Calculated properties

- C [Fd-3m], Zn on C's site, net spin 2 μB at charge 0 and 1 μB at charge -1: HSE06 (remark: the spin is unsure; such values missed their lab check) emission width at 0 K (hole capture at charge -1) 0.24 eV
- rutile GeO2, Pt atom occupying a Ge lattice site, total magnetization (μB): 1 for q = +1, 0 for q = 0: HISS (remark: such values missed their lab check) emission width at 0 K (electron capture at charge +1) 0.61 eV
- wurtzite AlN [P63mc], K on Al's site, net spin 1 μB at charge -1 and 0 μB at charge -2: r2SCAN (remark: such values missed their lab check) emission width at 0 K (electron capture at charge -1) 0.52 eV, emission width at 0 K (hole capture at charge -2) 0.38 eV
- zinc-blende GaAs, C interstitial, M_tot = 1 μ_B at q = +1, M_tot = 2 μ_B at q = 0, metastable state at q = +1: r2SCAN (remark: the spin is unsure; such values missed their lab check) emission width at 0 K (electron capture at charge +1) 0.13 eV